Computed values

r²SCAN+rVV10 gives HgIn<sub>4</sub>Te<sub>2</sub>Se (P2/m) a bulk modulus of 46 GPa.
r2SCAN gives CaAuIn (Pnma) an electrons per atom (filled shells, Au 5d) of 9.7, a band centre from the Fermi level (filled shells, Au 5d) of -4.92 eV, an electrons per atom (filled shells, In 5s) of 1.5, a band centre from the Fermi level (filled shells, In 5s) of -5.61 eV, an electrons per atom (filled shells, In 5p) of 2.8 and a band centre from the Fermi level (filled shells, In 5p) of -2.53 eV.
r²SCAN+rVV10 shifted to the HSE06 gap gives AgSbSCl<sub>2</sub> (Cmcm) a refractive index at 589 nm (along a) of 2.82, a refractive index at 589 nm (along b) of 2.71 and a refractive index at 589 nm (along c) of 2.75.
r2SCAN gives CoMo2S4 (C2/c) an elastic constant (C46) of 20.9 GPa.
r²SCAN+rVV10 shifted to the HSE06 gap gives Cs<sub>2</sub>TlBr<sub>3</sub> (C2/m) an onset of direct absorption at 1 per μm of 4.74 eV, a calculated onset above band gap of 0.16 eV, an onset of direct absorption at 10 per μm of 5.11 eV, a direct absorption at 589 nm of 0.00 per μm and an efficiency of an ideal solar cell 0.5 μm thick by direct absorption of 0.0 %.
r²SCAN+U shifted to the HSE06 gap predicts that Fe<sub>3</sub>CrSn<sub>2</sub>(PO<sub>4</sub>)<sub>6</sub> (R3) has a refractive index at 589 nm (across c) of 1.93 and a refractive index at 589 nm (along c) of 2.00.
HSE06 gives TlVSbCl<sub>6</sub> (P312) a calculated least direct gap of 3.06 eV and a calculated band gap with spin-orbit coupling of 2.74 eV.
r²SCAN+rVV10 predicts that C<sub>20</sub>H<sub>20</sub>Cl<sub>4</sub>CuN<sub>14</sub> (P-1) has an energy of formation of 0.02 eV per atom.
r2SCAN predicts that FePt4Ag (P4/mmm) has a mean Bader charge (Fe) of 0.86 e, a mean Bader charge (Pt) of -0.28 e and a mean Bader charge (Ag) of 0.25 e.
r2SCAN gives Ru<sub>3</sub>Rh (Pmmn) a mean Bader basin volume (Ru) of 13.5 Å³ and a mean Bader basin volume (Rh) of 13.7 Å³.
r²SCAN shifted to the HSE06 gap gives Rb<sub>3</sub>PdF<sub>5</sub> (P4/mbm) a refractive index at long wavelengths of 1.52, an electronic permittivity of 2.30, a refractive index at 589 nm of 1.53, a birefringence at long wavelengths of 0.017, a birefringence at 589 nm of 0.019 and a Abbe number of 61.
r2SCAN predicts that Ba<sub>2</sub>B<sub>12</sub>H<sub>12</sub> (Fm-3) has an interband ε2 (3 eV) of 0.45 and an interband ε2 (5 eV) of 0.30.